Computed values

DFT-PBEsol predicts that a tin substitutional on gallium (site 1 of 2) in trigonal Ga2AlP3 (space group #156) (1 in every 8 substituted) has an a-axis length of 3.886 Å, a lattice constant c of 9.464 Å, a ⟨dNN⟩ (dopant site, 4-fold coordination) of 2.526 Å and a ΔV_atom/V_atom of 2.005 %.
DFT (LDA) gives trigonal HfZrSe2Te2 (space group #156) a density of states within about 0.4 eV of the Fermi energy of 0.226 states/eV per atom.
MACE-MPA-0 (machine-learned potential) predicts that cubic MoAl12(001) surface (space group #204) (film 11.3 angstroms in thickness) has an E_surf of 1.25 J m⁻².
DFT-PBEsol gives a magnesium substitutional on scandium in thortveitite (Sc2Si2O7) (doped with 25% magnesium) a total magnetic moment per cell of 0.999 μB and a maximum site-projected spin moment of 0.151 μB.